At the HSE06 level, SrMgGaAl2 (space group No. 44) shows a calculated energy gap of 0.0 eV.